First-principles data

Formula  System  Theory  Remark  Quadrupolar coupling constant of ⁹¹Zr [MHz]
baddeleyite (zirconia)  substitutional Se on the O site, charge -1, spin 1/2, on the O site with 3 Zr at a mean 2.09 Å, about C1 symmetry, nucleus: Zr with 7 O at 2.06 to 2.29 Å, 3.13 Å from the atom with the most spin  PBEsol on HSE06 geometries  not checked against measurements  -7.79